First-principles data

compound	symmetry	functional	result
Mg1 Mo3 O12 Zr1	Pna21, no. 33	r2SCAN	mh* (∥ c) 6.3 m₀; hole mass along the a-axis 12 m₀; hole effective mass along b 28 m₀
Au1 Ge4 Ir3 Y2	P-4m2, no. 115	r2SCAN	D(EF) with spin-orbit interaction 0.47 per eV per atom
Ag2 Ge1 Hg1 S2 Te2	C2, no. 5	r2SCAN+rVV10	C46 1.9 GPa
Au1 Cs1 H3 K1	P63/mmc, no. 194	r2SCAN	cell volume per atom 23 A^3/atom